Simulation summary

compound  space group  system  functional  remark  result
Sm3NS3  Pnma, No. 62  zinc interstitial defect  the study of a defect in HSE06 (with r2SCAN's lattice and size correction)  4f levels left out  HSE06 donor ionization energy 0.18 eV; ionisation energy of the defect's deepest level with respect to the nearer band edge (HSE06) 0.18 eV
C6O3N6  P6_3/m, No. 176  germanium incorporated on the carbon sublattice  the study of a defect in HSE06 (with r2SCAN+rVV10's lattice and size correction)  -  HSE06 donor ionization energy 1.12 eV; ionisation energy of the defect's deepest level with respect to the nearer band edge (HSE06) 1.12 eV
Al2Mg2Se3S2  P-3m1, No. 164  antimony incorporated on the magnesium sublattice  a hydrogen-like model (on r2SCAN+rVV10's band mass)  a hydrogen-like estimate  HSE06 donor ionization energy 0.04 eV; ionisation energy of the defect's deepest level with respect to the nearer band edge (HSE06) 0.04 eV
ordered InSb0.5As0.5  P-4m2, No. 115  hydrogen interstitial defect  a hydrogen-like model (on r2SCAN+rVV10's band mass)  a hydrogen-like estimate  HSE06 donor ionization energy 0.00 eV; ionisation energy of the defect's deepest level with respect to the nearer band edge (HSE06) 0.00 eV
Hf7ZrO16  P-1  Ta on Hf's site  the study of a defect in HSE06 (with r2SCAN's lattice and size correction)  -  HSE06 donor ionization energy 1.14 eV; HSE06 defect acceptor level above the VBM 5.09 eV; ionisation energy of the defect's deepest level with respect to the nearer band edge (HSE06) 1.14 eV
V4Ba3O13  C2/c, No. 15  chlorine incorporated on the oxygen sublattice  the study of a defect in HSE06 (with r2SCAN's lattice and size correction)  -  HSE06 donor ionization energy 1.83 eV; ionisation energy of the defect's deepest level with respect to the nearer band edge (HSE06) 1.83 eV
Dy2O3  Ia-3  W on Dy's site  the study of a defect in HSE06 (with r2SCAN's lattice and size correction)  4f levels left out  HSE06 donor ionization energy 1.55 eV; ionisation energy of the defect's deepest level with respect to the nearer band edge (HSE06) 2.55 eV
In2S3 (indium(III) sulfide)  I4_1/amd, No. 141  chlorine incorporated on the sulfur sublattice  a hydrogen-like model (on r2SCAN's band mass)  a hydrogen-like estimate  HSE06 donor ionization energy 0.02 eV; ionisation energy of the defect's deepest level with respect to the nearer band edge (HSE06) 0.02 eV